Simulation summary

Q: What does RPBE give for Hf diffusion in bulk Ru (remark: the same calculation in r2SCAN missed its lab check)?
A: The ΔE_sub of Hf relative to the most stable Hf state there is 0.00 eV and the E(Hf_Ru + V_Ru pair) − E(most stable Hf state there) is 2.35 eV.